According to HSE06, CuAu-type In₀.₅Ga₀.₅As has a HSE06 Fermi surface complexity factor for electrons of 0.9, a HSE06 conduction-band effective mass in the light-mass direction of 0.04 mₑ, a HSE06 electron effective mass along the heaviest direction of 0.05 mₑ, a minimum vertical separation between the two lowest conduction bands near the CBM (HSE06) of 1.31 eV, an assured Fermi surface complexity factor for electrons from HSE06 of 0.9 and an assured DOS mass m_d* for electrons from HSE06 of 0.04 mₑ.